According to PBEsol, rhombohedral ordered In$_{0.4}$Ga$_{0.6}$As in No. 160 (+1.5% biaxial strain parallel to (0001), zero out-of-plane strain) has a mean distance to the nearest neighbour of 2.504 Å, a shortest distance from In to its first shell of neighbours of 2.602 Å and a longest distance from In to its first shell of neighbours of 2.647 Å.
At the rev-vdW-DF2 level, PbWS3Se in P3m1 (on the lattice of SnWS3Se) shows a mean distance to the nearest neighbour of 2.587 Å and a mean distance from the Pb site to its 6 nearest neighbours of 2.736 Å.
At the PBE level, tetragonal CdZn$_5$O$_6$ in No. 115 (lattice fixed to that of MgZn$_5$O$_6$) shows a mean distance to the nearest neighbour of 1.987 Å and a mean distance from the Cd site to its 4 nearest neighbours of 2.176 Å.
According to LDA, monoclinic Ag$_5$CuSn$_2$ in No. 6 (uniaxial [001] strain of -1.5%, laterally clamped) has a mean distance to the nearest neighbour of 2.806 Å, a shortest distance from Cu to its first shell of neighbours of 2.800 Å and a longest distance from Cu to its first shell of neighbours of 2.934 Å.
According to PBE+D3(BJ), trigonal VMoSe$_3$S in No. 156 (lattice fixed to that of WMoSe$_3$S) has a mean distance to the nearest neighbour of 2.461 Å and a mean distance from the V site to its 6 nearest neighbours of 2.471 Å.
At the PBEsol level, rhombohedral ordered BaS$_{0.5}$Te$_{0.5}$ in No. 166 (lattice fixed to that of Eu$_2$STe) shows a mean distance to the nearest neighbour of 2.970 Å and a mean distance from the Ba site to its 6 nearest neighbours of 3.025 Å.
According to PBE, hexagonal LaNi$_3$Pb$_2$ in No. 191 (lattice fixed to that of LaRu$_3$Pb$_2$) has a mean distance to the nearest neighbour of 2.849 Å and a mean distance from the Ni site to its 8 nearest neighbours of 2.841 Å.
According to PBEsol, orthorhombic Fe$_5$Co$_4$Ni in No. 65 (+2.4% biaxial strain parallel to (001), zero out-of-plane strain) has a mean distance to the nearest neighbour of 2.454 Å, a shortest distance from Fe to its first shell of neighbours of 2.450 Å and a longest distance from Fe to its first shell of neighbours of 2.475 Å.
According to rev-vdW-DF2, monoclinic Ga$_4$TeSe$_2$S in No. 8 (+2.4% biaxial strain parallel to (001), zero out-of-plane strain) has a mean distance to the nearest neighbour of 2.578 Å, a shortest distance from Se to its first shell of neighbours of 2.479 Å and a longest distance from Se to its first shell of neighbours of 2.488 Å.
According to r2SCAN, Zr$_2$CSn MAX phase (uniaxial [11-20] strain of +1.6%, laterally clamped) has a mean distance to the nearest neighbour of 2.514 Å, a shortest distance from Zr to its first shell of neighbours of 2.313 Å and a longest distance from Zr to its first shell of neighbours of 2.332 Å.
At the PBEsol level, rhombohedral YAl$_3$O$_6$ in No. 146 (lattice fixed to that of ScAl$_3$O$_6$) shows a mean distance to the nearest neighbour of 1.885 Å and a mean distance from the Y site to its 6 nearest neighbours of 2.268 Å.
According to PBEsol, monoclinic Sn$_2$GeSiO$_8$ in No. 10 (+4.5% biaxial strain parallel to (001), zero out-of-plane strain) has a mean distance to the nearest neighbour of 1.941 Å, a shortest distance from O to its first shell of neighbours of 1.796 Å and a longest distance from O to its first shell of neighbours of 2.322 Å.
According to PBE, BaCaHf2O6 in I-42m (on the lattice of BaSrHf2O6) has a mean distance to the nearest neighbour of 2.220 Å and a mean distance from the Ca site to its 12 nearest neighbours of 2.945 Å.
At the rev-vdW-DF2 level, FeNiCl4 in C2/m (+1.6% uniaxial strain along [010], other dimensions held) shows a mean distance to the nearest neighbour of 2.410 Å, a shortest distance from Cl to its first shell of neighbours of 2.402 Å and a longest distance from Cl to its first shell of neighbours of 2.458 Å.
According to PBE, wurtzite GaSb in P63mc (-1.5% uniaxial strain along [0001], other dimensions held) has a mean distance to the nearest neighbour of 2.674 Å, a shortest distance from Ga to its first shell of neighbours of 2.674 Å and a longest distance from Ga to its first shell of neighbours of 2.678 Å.
According to PBEsol, TiW3C2N2 in P3m1 (+1.6% uniaxial strain along [1-100], other dimensions held) has a mean distance to the nearest neighbour of 2.163 Å, a shortest distance from W to its first shell of neighbours of 2.138 Å and a longest distance from W to its first shell of neighbours of 2.228 Å.
According to PBE, a sheet of CrBr3 (+1% biaxial strain in its plane) has a mean distance to the nearest neighbour of 2.527 Å, a height between the outermost atoms of 2.864 Å, a shortest distance from Cr to its first shell of neighbours of 2.527 Å and a longest distance from Cr to its first shell of neighbours of 2.527 Å.
At the PBEsol level, Na2Mg5Sn3 in I4/mmm (+2.25% biaxial strain in the (001) plane, other dimensions held) shows a mean distance to the nearest neighbour of 3.019 Å, a shortest distance from Mg to its first shell of neighbours of 2.881 Å and a longest distance from Mg to its first shell of neighbours of 3.609 Å.
At the PBE level, Ni2In-type Mn$_2$Sn in No. 194 (uniaxial [1-100] strain of +1%, laterally clamped) shows a mean distance to the nearest neighbour of 2.650 Å, a shortest distance from Mn to its first shell of neighbours of 2.607 Å and a longest distance from Mn to its first shell of neighbours of 2.967 Å.
According to PBE, tetragonal CuBiS$_2$ in No. 123 (lattice fixed to that of NaBiS$_2$) has a mean distance to the nearest neighbour of 2.781 Å and a mean distance from the Cu site to its 6 nearest neighbours of 2.858 Å.
At the PBE level, orthorhombic In$_7$GaP$_4$As$_4$ in No. 25 (+1.6% biaxial strain parallel to (001), zero out-of-plane strain) shows a mean distance to the nearest neighbour of 2.587 Å, a shortest distance from As to its first shell of neighbours of 2.539 Å and a longest distance from As to its first shell of neighbours of 2.697 Å.
According to PBEsol, orthorhombic Ca$_2$PbSn$_5$ in No. 47 (sheared by +4.5% between the [100] and [001] axes) has a mean distance to the nearest neighbour of 3.255 Å, a shortest distance from Sn to its first shell of neighbours of 3.242 Å and a longest distance from Sn to its first shell of neighbours of 3.453 Å.
According to PBEsol, Pb2Hg2SeSTe2 in Pmm2 (on the lattice of Cd2Hg2SeSTe2) has a mean distance to the nearest neighbour of 2.632 Å and a mean distance from the Pb site to its 4 nearest neighbours of 2.856 Å.
According to PBEsol, cubic NbFeCoSi in No. 216 (uniaxial [110] strain of +3%, laterally clamped) has a mean distance to the nearest neighbour of 2.505 Å, a shortest distance from Fe to its first shell of neighbours of 2.507 Å and a longest distance from Fe to its first shell of neighbours of 2.567 Å.